Computed values

Mn at the Σ17 (410)[001] symmetric tilt grain boundary in fcc Cu, substituting for Cu, 3.79 solute atoms per nm² by PBEsol → magnetic moment of the Mn solute 3.88 μB